DFT results

dissociative electron attachment to gas-phase CHBrI yielding H⁻ and CBrI by B2GP-PLYP-D3(BJ)//ωB97X-D3(BJ) (remark: not checked against measurements) -> thermochemical threshold at 0 K 3.30 eV